| crystal | symmetry | functional | 193 nm extinction ratio as a wire-grid polarizer [dB] | 193 nm transmittance as a wire-grid polarizer [%] |
|---|---|---|---|---|
| tetragonal KBa₁₁Ru₄H₂₄O₃F | P4/m | Meep, on r²SCAN with the gap of HSE06 | 45.2 | 27 |
| rhombohedral HfSnO₃ | R3̄ | Meep, on r²SCAN with the gap of HSE06 | 30.3 | 31 |